Crystal; Space group; Case; Method; Remark; Result
pristine Cu(100); -; reacted Si2H6 (split into 2 × SiH3 (on Cu)), adsorbate coverage of 0.99 per nm²; r2SCAN on r2SCAN+rVV10 geometries; other products may be lower; work function after adsorption 4.46 eV
a-In2O3; -; O atom (bonded to 4 In at 2.13 to 2.19 Å), quenched sample no. 5, free of defects; r2SCAN with semicore states; "such values missed their lab check; a learned potential made the glass"; C_Q (e²qQ/h) of ¹⁷O -0.82 MHz
bare Ru(0001) surface; -; "band of the skeletal bend at C bonded to two C and O (mixed with the Cu-O stretch of O bonded to C and Cu; the 4th highest in wavenumber of 4 such; one mode per cell) at the reacting site after the step Cu(acac)2 → Cu(acac)* + acac*, A_cell = 1.0 nm²"; r2SCAN+rVV10; "such values missed their lab check in r2SCAN+rVV10; the product may have lower forms"; "ω_harm 350 cm⁻¹; harmonic freq. (deuterated, H → D) 326 cm⁻¹"
alpha-quartz SiO2; P3221; S on O's site next to interstitial H, net spin 0 μB at charge +1 and 1 μB at charge 0, in a metastable form at charge 0; HISS; "a lower electronic state was found; one charge is never the lowest (negative U); such values missed their lab check"; "Eem for electron capture at q = +1 (vertical, if radiative) 0.16 eV; vertical optical transition energy for electron ionization at q = 0 7.28 eV; vertical PL energy, valence band hole captured by the defect at q = 0 1.70 eV; optical ionization energy (vertical) for hole detrapping from charge +1 8.82 eV"
cubic boron nitride; -; Si substituting for B next to a N vacancy, most stable geometry for each charge state; DD-r2SCAN; not checked against measurements; "minimum principal component of the elastic dipole tensor for q = 0 (positive = expansive) -13.5 eV; intermediate eigenvalue of the elastic dipole tensor in charge state 0 (positive for lattice expansion) 18.9 eV; largest principal value of the elastic dipole tensor in charge state 0 (positive for lattice expansion) 18.9 eV"
magnesium and silicon co-doped Al0.67Sc0.33N, rocksalt phase, at 2.08% and 2.08% of the cation sites, respectively; -; stress-free, Al30Sc16SiMgN48 SQS supercell, one configuration; DFT (r2SCAN); the same calculation in r2SCAN+rVV10 missed its lab check; ΔE vs. wurtzite (B4) 152.9 meV per formula unit
monoclinic hafnium oxide; -; Lu substituting for Hf next to Zr substituting for Hf, charge +1, spin 1, about C1 symmetry, nucleus: O with 2 Hf at 2.12 to 2.13 Å, 1 Zr at 2.17 Å and 1 O at 2.34 Å, 5.04 Å from the atom with the most spin; r2SCAN on HSE06 geometries; in a test radical the isotropic part was over 25% off the all-electron value; "¹⁷O hyperfine coupling (Axx + Ayy + Azz)/3 -34.8 MHz; anisotropic part b of the ¹⁷O hyperfine interaction (A∥ = a_iso + 2b) -32.8 MHz"
amorphous ternary oxide containing indium and gallium in a mole ratio of 1 to 2; -; "In atom (neighbours O at 2.02, 2.16, 2.18, 2.20, 2.26 and 2.51 Å; nearest metal Ga at 3.11 Å), quenched sample no. 5, free of defects"; DFT (r2SCAN); "not checked against measurements; a learned potential made the glass"; In 1s XPS binding energy shift (initial-state approximation) referenced to the mean of all In sites in the defect-free film 0.07 eV
pristine Cu2O (111) facet; -; "surface Cu atom (bonded to O; 2.9 Å below the adsorbate-free surface's top heavy atom; one of 3 alike) beside reacted AlMe2(OiPr) (split into C4H10AlO (on Cu and O) and CH3 (on O)), adsorbate coverage of 0.81 per nm²"; HSE06 ΔSCF on r2SCAN+rVV10 geometries; "its lab check passed, but had no case like this; another termination may be more stable; the surface is metastable, as it has a lower form; includes a rearrangement of the slab; its calibration, in a metal, may not carry over; other products may be lower; less sure for a transition metal in a compound"; binding energy Eb of the copper 2p3/2 level with respect to the vacuum level of the surface without adsorbates (calibrated to one measured line) 937.69 eV
reactant complex of the gas-phase protolysis Rh(hfac)(CO)2 + (CH3)3CNH2 → Rh((CH3)3CNH)(CO)2 + Hhfac; -; "singlet; Hhfac: hexafluoroacetylacetone (enol), hfac: hexafluoroacetylacetonate"; r2SCAN-D4//ωB97X-D3(BJ); not checked against measurements; enthalpy relative to the separated reactants at 298 K -44.1 kJ mol⁻¹
the gas-phase oxidative addition Cu(acac) + Si2H6 → Cu(SiH3)2(acac); -; acac: acetylacetonate; PW6B95-D3(BJ)//ωB97X-D3(BJ); "the same calculation in ωB97M-V missed its lab check on transition metals' reaction enthalpies; the bond is only partly broken in the product"; ΔrH(298 K) -83.1 kJ mol⁻¹
amorphous In-Ga-Zn-O (In:Ga:Zn = 2:3:1); -; "O atom (bonded to 1 In and 2 Ga; 3.88 Å from the defect) at interstitial H (charge +1; as a hydroxyl; nearest metals Ga at 2.5 Å, In at 2.7 Å, In at 2.9 Å, Zn at 3.1 Å and Ga at 3.1 Å)"; DFT (r2SCAN); "not checked against measurements; a learned potential made the glass; without the cell's charged background, about 0.2 eV higher per unit of positive charge; with the core hole its sign may differ"; "O 1s XPS binding energy shift (initial-state approximation) referenced to the mean of all O sites in the defect-free film -0.17 eV; initial-state oxygen 1s core-electron binding energy minus that of the same atom without the defect 0.10 eV"
*H2O2 → *OOH + *H on CH2CHCH2*-precovered Ir(111), 2.9 CH2CHCH2* nm⁻²; -; lateral cell area: 1.03 nm²; optB88-vdW//rev-vdW-DF2; "not checked against measurements; an adsorbed state may be short-lived"; reaction energy with each species adsorbed separately -0.16 eV
first transition state in the aqueous cleavage of the Hf-O bond of Hf(OH)3-OZr(OH)3 (a cluster model of doped or mixed HfO2) by HF2⁻; -; "3 further explicit waters, etchant at 1 mol/L, a path on which the metal first binds the new group; at this point: Hf-F forms and H transfer"; ωB97M-V/SMD//B3LYP-D4; -; "Wiberg bond index (WBI) for the Hf-O bond to the departing group 0.43; IAO net charge q(Hf) of the central atom 1.74 e; intrinsic atomic orbital (IAO) charge of the departing oxygen -0.83 e; Wiberg index for the partially formed Hf-F bond 0.07"
HfZrO4; Pc; Al on Hf's site next to N on O's site, polar orthorhombic phase, Hf and Zr in alternate (001) planes, charge +3, spin 1/2, on the O site with 2 Hf and 1 Zr at a mean 2.11 Å, about C1 symmetry, nucleus: Hf with 7 O at 2.08 to 2.28 Å, 3.03 Å from the atom with the most spin; DD-PBE0 on HSE06 geometries; the isotropic part lacks core polarization; "isotropic hyperfine coupling constant of ¹⁷⁷Hf 4.51 MHz; axial part (A∥ − A_iso)/2 of the ¹⁷⁷Hf hyperfine tensor 0.72 MHz"
3C-SiC; F-43m; Te migration by the vacancy mechanism, path: the lowest for long-range travel, on Si's site, paired with a vacancy of Si, charge +1; DFT (r2SCAN); not checked against measurements; activation energy for migration 5.65 eV